Q: What does AMSET without the carriers' screening of phonons (r²SCAN's bands fitted to HSE06's, with spin-orbit coupling) give for CdCu2SiTe2Se2 (Fmm2)?
A: The relative contribution of polar optical phonons to hole scattering in the pure crystal at 600 K is 94 %, the thermoelectric power factor (PF) anisotropy ratio, best/worst axis, with hole doping optimized for the best axis (AMSET, T = 600 K) is 5.3, the peak thermoelectric power factor (PF) for holes along the most favorable axis calculated with AMSET at 600 K is 52.3 μW/(cm K²), the p-type conductivity at p = 10¹⁹ cm⁻³ and 600 K (AMSET) is 49 S/cm and the hole mobility at p = 10¹⁹ cm⁻³ and 600 K (AMSET) is 30 cm2/V·s.

Q: What does HSE06 hybrid DFT give for Bi2SnCs5P (P21/c)?
A: The computed lowest direct bandgap is 0.91 eV and the computed Eg (with SOC) is 0.57 eV.

Task: estimate the r²SCAN, quasi-harmonic to first order result for LaTaO4 (P2/c).
Answer: αc (300 K, r²SCAN) 5.6 ppm/K
In experiments on LaTaO4 (layered perovskite), the linear thermal expansion coefficient is 5.33 10⁻⁶/K (dilatometry).

Q: What does HSEsol give for K3O2I (P4/mmm)?
A: The computed band-gap energy is 2.65 eV.

Q: What does r2SCAN meta-GGA give for Pb3ZnLa2Ba3 (P63/mcm)?
A: The shear modulus is 12 GPa and the Young's modulus of elasticity is 33 GPa.

Task: estimate the HSE06 hybrid DFT result for cubic double perovskite strontium aluminum niobate.
Answer: computed lowest direct bandgap 4.61 eV, D_calc 5.54 g/cm3 and ΔE vs. competing phases -30 meV/atom

Task: estimate the HSE06 hybrid DFT result for CaHfO3 (R-3) (temperature: 300).
Answer: component of the lattice thermal conductivity tensor along c at 300 K (DFT-HSE06, BTE) 7.61 W/mK

Task: estimate the HSE06 hybrid DFT result for GaAlO3 (R-3) (temperature: 300).
Answer: phonon thermal conductivity in the direction of highest conductivity at 300 K from HSE06 Boltzmann transport calculations 17.14 W/mK, HSE06-BTE average κ_lat at 300 K with no isotope scattering 15.82 W/mK, fraction of the scattering of heat-carrying phonons arising from four-phonon (4ph) processes in an HSE06 Boltzmann transport calculation at 300 K 3.9 %, phonon mean free path at 50% cumulative lattice thermal conductivity at 300 K (BTE, HSE06) 64.7 nm, κL along a at 300 K (HSE06, BTE) 14.99 W/mK and lattice thermal conductivity κb at 300 K from HSE06 BTE calculations 14.99 W/mK

Q: What does r²SCAN, for the best-conducting or the mean polarisation give for La3CCl3 (I4132) (remark: above a zero of ε1 at 1.68 eV that is too damped to count)?
A: The lowest plasmon energy for the electric field along the most conductive direction or averaged over directions is 11.40 eV.

Q: What does r2SCAN meta-GGA give for Cd2Pb3O8 (P63mc)?
A: The V/N is 14.9 Å³/atom.

Q: What does r2SCAN meta-GGA give for MnNi2S3 (Imm2)?
A: The V/N is 17.8 Å³/atom.

Q: What does r2SCAN meta-GGA give for Ir2RhVTaMgSb3 (Cm)?
A: The V/N is 19.4 Å³/atom.

Q: What does Boltzmann equation in r²SCAN+rVV10 give for CdRb2GeS4 (Pca21) (temperature: 300)?
A: The average frequency-normalised phonon broadening at 300 K from r2SCAN including dispersion interactions is 7.8 % and the coherence fraction κC/(κP + κC) at 300 K in vdW-corrected r2SCAN is 64 %.

Task: estimate the AMSET without the carriers' screening of phonons (r²SCAN's bands fitted to HSE06's, with spin-orbit coupling) result for CdMg3Sb4 (P21) (temperature: 300, bands: hse06, carriers: electrons, doping: 19).
Answer: AMSET thermopower at n = 10¹⁹ cm⁻³ and T = 300 K -280 μV/K, maximum n-type power factor at 300 K (AMSET) 36.3 μW/(cm K²), n-type PF_max at 300 K (AMSET, best axis) 46.7 μW/(cm K²), n-type power factor anisotropy at 300 K (AMSET, best-axis peak over worst-axis value at the same doping) 2.0 and peak n-type ZT at 300 K with an assumed lattice thermal conductivity 0.62

Q: What does r2SCAN meta-GGA give for Bi2SnSb2 (P-3m1)?
A: The V/N is 33.1 Å³/atom.

Q: What does at 0 K, r²SCAN give for MgP2 (Pna21)?
A: The largest clamped electro-optic coefficient is 3.74 pm/V, the highest ratio of constant-strain n³r to relative permittivity along the field is 8.01 pm/V and the maximum clamped electro-optic figure of merit n³r is 69.6 pm/V.